{"compound": "BeZn3S2Se2", "space_group": "Cmm2", "method": "PET-OMat-S (machine-learned potential)", "remark": "without LO-TO splitting", "highest-frequency Γ mode without LO–TO splitting [cm^-1]": 460}
{"compound": "As₂Sn₂Te₅", "space_group": "Cm", "method": "DFT (PBEsol)", "theoretical electronic band gap [eV]": 0.00}
{"compound": "HfSnS₄ (hafnium tin sulfide)", "space_group": "P3m1", "method": "PBEsol on HSE06 bands with spin–orbit coupling", "directionally averaged electron mobility at room temperature [cm²/Vs]": 27.68, "300 K electron mobility parallel to the basal plane [cm²/Vs]": 40.56, "c-axis component of the electron mobility tensor at room temperature [cm²/Vs]": 1.922, "average electron mobility in the strained plane at room temperature [cm²/Vs]": 40.56, "out-of-plane electron mobility at room temperature under in-plane strain [cm²/Vs]": 1.922, "one-third of the trace of the hole mobility tensor at room temperature [cm²/Vs]": 26.06}
{"compound": "YTiSi (yttrium titanium silicide)", "space_group": "P4/nmm", "method": "r2SCAN meta-GGA", "remark": "without LO-TO splitting", "highest-frequency Γ mode without LO–TO splitting [cm^-1]": 298}
{"compound": "LaRhTe (lanthanum rhodium telluride)", "space_group": "F-43m", "method": "B3LYP", "theoretical smallest direct gap [eV]": 1.966}
{"compound": "In2Ga2N3As", "space_group": "Pmm2", "system": "+3.6% biaxial strain in the (010) plane, other dimensions held", "method": "r2SCAN meta-GGA", "remark": "without LO-TO splitting", "highest-frequency Γ mode without LO–TO splitting [cm^-1]": 515}
{"compound": "Ag3CuAl2", "space_group": "P3m1", "method": "PET-OMat-S (machine-learned potential)", "V/N [Å³ per atom]": 16.4}
{"compound": "C₂N₄VZr₅", "space_group": "P-6m2", "method": "HSE06 hybrid DFT", "remark": "doubtful: it includes the strain energy of another functional's geometry", "formation energy from the elements [eV atom⁻¹]": -1.26}
{"compound": "Ti3Mo2Si2C7", "space_group": "R3m", "system": "-0.75% biaxial strain in the (0001) plane", "method": "r2SCAN meta-GGA", "length of lattice vector a [Å]": 3.194, "length of lattice vector c [Å]": 57.62, "mass per unit volume [g/cm^3]": 4.657, "mean nearest-neighbour (NN) spacing [Å]": 1.960, "minimum distance from Ti to its nearest neighbors [Å]": 1.998, "maximum first-shell Ti–neighbour separation r_max [Å]": 2.104}
{"compound": "Cs₃KPt₂H₄ (cesium potassium platinum hydride)", "space_group": "P-4m2", "method": "r2SCAN+D3(BJ)-ATM", "remark": "without LO-TO splitting", "highest-frequency Γ mode without LO–TO splitting [cm^-1]": 2016}
{"compound": "intermetallic Pd₂Al₃Sn", "space_group": "Pn-3m", "method": "SCAN+rVV10", "theoretical electronic band gap [eV]": 0.00}
{"compound": "intermetallic CoGa₂Al₆", "space_group": "P-62m", "method": "r2SCAN meta-GGA", "formation energy from the elements [eV atom⁻¹]": -0.13}
{"compound": "Y2RuZn", "space_group": "P4/mmm", "method": "DFT (PBEsol)", "second-order elastic constant C33 [GPa]": 108.9, "second-order elastic constant C44 [GPa]": 38.28, "orientationally averaged unscreened plasma frequency [eV]": 5.234, "Drude ħω_p (ab-plane component) [eV]": 5.239, "ω_p ∥ c [eV]": 5.226, "product of resistivity and electron mean free path, averaged over directions [10⁻¹⁶ Ω m²]": 10.47}
{"compound": "Ag₂CaPbBr₆ (silver calcium lead bromide)", "space_group": "R3", "method": "LC-ωPBE+SOC", "minimum optical phonon frequency ω_min at the Γ point (imaginary modes negative) [cm^-1]": 29.87}
{"compound": "intermetallic BaMgAu₂", "space_group": "R-3m", "method": "r2SCAN meta-GGA", "V/N [Å³ per atom]": 27.0}
{"compound": "V3C2N", "space_group": "Immm", "system": "+1% biaxial strain in the (001) plane", "method": "GFN1-xTB (tight binding)", "V/N [Å³ per atom]": 8.8}
{"compound": "intermetallic La₅YAu₄In₂", "space_group": "I4mm", "method": "DFT (PBEsol)", "incompressibility [GPa]": 68}
{"compound": "ZrSi7", "space_group": "Fm-3m", "method": "DFT (PBEsol)", "V/N [Å³ per atom]": 14.9}
{"compound": "Cd₃S₂Se", "space_group": "Cmc2₁", "method": "r2SCAN meta-GGA", "mass per unit volume [g/cm^3]": 5.016, "mean nearest-neighbour (NN) spacing [Å]": 2.564, "length of lattice vector a [Å]": 12.67, "unit-cell edge length b [Å]": 7.310, "length of lattice vector c [Å]": 6.867, "S–neighbour distance averaged over the 4 closest atoms [Å]": 2.548}
{"compound": "intermetallic HfTaNi₆", "space_group": "P-6m2", "method": "DFT-LDA", "DOS within ~0.2 eV of E_F [states/eV per atom]": 0.471}
{"compound": "SrMgPtGe₂ (strontium magnesium platinum germanide)", "space_group": "I-4m2", "system": "(001) plane strained biaxially by +0.75%", "method": "HSE12", "remark": "without LO-TO splitting", "highest-frequency Γ mode without LO–TO splitting [cm^-1]": 286}
{"compound": "Li₂S₃SeTa₂", "space_group": "P3m1", "method": "r2SCAN+rVV10+SOC", "formation energy from the elements [eV atom⁻¹]": -1.42}
{"compound": "Nb4AsP3", "space_group": "C2", "system": "-0.75% biaxial strain in the (001) plane", "method": "HSE06 hybrid DFT", "V/N [Å³ per atom]": 15.9}
{"compound": "Hg₂SSe₄TeZn₄", "space_group": "Cm", "method": "HSE12", "V/N [Å³ per atom]": 25.4}
{"compound": "SrZnSi (strontium zinc silicide)", "space_group": "P6₃/mmc", "method": "PET-OMat-S (machine-learned potential)", "remark": "without LO-TO splitting", "highest-frequency Γ mode without LO–TO splitting [cm^-1]": 282}
{"compound": "BiS₄Sb₃Te₂", "space_group": "Cm", "system": "-1% uniaxial deformation along [010]", "method": "rVV10", "minimum optical phonon frequency ω_min at the Γ point (imaginary modes negative) [cm^-1]": 34.14}
{"compound": "Y₃NiAl₃Ge₂ (yttrium nickel aluminum germanide)", "space_group": "P-62m", "method": "DFT-LDA", "remark": "doubtful: it includes the strain energy of another functional's geometry", "formation energy from the elements [eV atom⁻¹]": -0.83}
{"compound": "intermetallic WCu₂", "space_group": "P6/mmm", "system": "in the unit cell of TiCu₂", "method": "HSE06 hybrid DFT", "remark": "without LO-TO splitting", "highest-frequency Γ mode without LO–TO splitting [cm^-1]": 237}
{"compound": "GeMoO₂", "space_group": "R-3m", "system": "-3% uniaxial deformation along [11-20]", "method": "HSE06 hybrid DFT", "minimum optical phonon frequency ω_min at the Γ point (imaginary modes negative) [cm^-1]": 80.97}
{"compound": "Ni₃Cu₂Ge (nickel copper germanide)", "space_group": "Cmmm", "method": "HSEsol", "remark": "without LO-TO splitting", "highest-frequency Γ mode without LO–TO splitting [cm^-1]": 282}
{"compound": "intermetallic CsK₂Au₃", "space_group": "P4/mmm", "method": "r2SCAN meta-GGA", "remark": "without LO-TO splitting", "highest-frequency Γ mode without LO–TO splitting [cm^-1]": 141}
{"compound": "B₂Ga₂P₃Sb", "space_group": "R3m", "method": "DFT-LDA", "formation energy from the elements [eV atom⁻¹]": -0.11}